According to PBEsol, löllingite-type RuAs2 (+1% equibiaxial strain in (001)) has a longest distance from Ru to its first shell of neighbours of 2.480 Å and a strain normal to the (001) plane of -0.521 %.